Computed values

H-doped Σ7 (321)[-111] symmetric tilt grain boundary in bcc W (areal solute density 1/0.94 nm⁻²) was studied in GGA-PBEsol (remark: the same calculation in r2SCAN missed its lab check), where its solute trapping energy at the most stable trap site relative to an interstitial site in bulk W, negative if trapped equals -1.02 eV.